{"compound": "CuNi₂Co", "space_group": "Pmm2, No. 25", "method": "DFT-PBEsol", "total magnetic moment per atom [μB/atom]": 0.7}